Formula & Symmetry & Method & V/N [Å^3/atom] \\
\hline
MgY$_{2}$Te$_{4}$ & R$\bar{3}$m, rhombohedral & r²SCAN+rVV10 & 32.1 \\